Computed values

Within EAM (force field), PtPd₃ (space group P6̄m2) is found to have an energy relative to the Pm-3m structure of -38.03 meV/atom.